Simulation summary

Formula	Symmetry	Case	Functional	net magnetic moment μ [μ_B/atom]
CaMnF₆	C2/m, #12	-	HSE06 hybrid DFT	0.4
Li2NiO2	P-3m1	spins parallel	PBEsol+SOC	0.4